Within LDA, monoclinic Zn3SiGe2N6 (C2/m) is found to have a formation energy referenced to the R-3m phases of ZnSiN2 and ZnGeN2 of 9.649 meV/atom.